Compound	Space group	Theory	Onset of direct absorption at 1 per μm [eV]	Calculated onset above band gap [eV]	Onset of direct absorption at 10 per μm [eV]	Direct absorption at 589 nm [per μm]	Efficiency of an ideal solar cell 0.5 μm thick by direct absorption [%]
K2CaH3F	Immm, no. 71	r²SCAN shifted to the HSE06 gap	4.51	0.09	4.99	0.00	0.0
Na5WO4N	Cmc21, no. 36	r²SCAN shifted to the HSE06 gap	4.83	0.16	4.99	0.00	0.0
CuBO2	I-42d	r²SCAN shifted to the HSE06 gap	3.47	0.56	5.55	0.00	1.6
Rb2MgI2Cl2	I4/mmm, no. 139	r²SCAN shifted to the HSE06 gap+SOC	4.55	0.21	5.96	0.00	0.0
Ba4Ti3O10	I4/mmm, no. 139	r²SCAN shifted to the HSE06 gap	3.54	0.32	3.98	0.00	1.2
K3ScF6	P21/c	r²SCAN shifted to the HSE06 gap	9.23	0.23	9.49	0.00	0.0
K2U3O8(TeO3)2	P-1, no. 2	r²SCAN shifted to the HSE06 gap	4.12	0.25	4.46	0.00	0.0
CoSc2IO8	Cmmm, no. 65	r²SCAN shifted to the HSE06 gap	3.55	0.32	4.08	0.00	1.0
α-GaAsO4	-	r²SCAN shifted to the HSE06 gap	5.83	0.42	6.17	0.00	0.0
NaZr2V3O12	R-3c, no. 167	r²SCAN shifted to the HSE06 gap	4.69	0.27	4.96	0.00	0.0
CaCo2O4	Pnma, no. 62	r²SCAN+U shifted to the HSE06 gap	3.61	0.05	3.98	0.00	0.8
Ba2OBrF	P3m1, no. 156	r²SCAN+rVV10 shifted to the HSE06 gap	5.08	0.50	5.29	0.00	0.0
C6H17Cl3GeO2P2	P-1, no. 2	r²SCAN+rVV10 shifted to the HSE06 gap	4.67	0.03	4.67	0.00	0.0
Rb3TiCl6	P-1, no. 2	r²SCAN+U+rVV10 shifted to the HSE06 gap	4.66	1.83	4.94	0.00	0.3
Na2Sr5Cl12	C2/m, no. 12	r²SCAN+rVV10 shifted to the HSE06 gap	6.34	0.26	7.39	0.00	0.0
Yb(OH)3	R-3	r²SCAN shifted to the HSE06 gap	5.31	0.09	5.43	0.00	0.0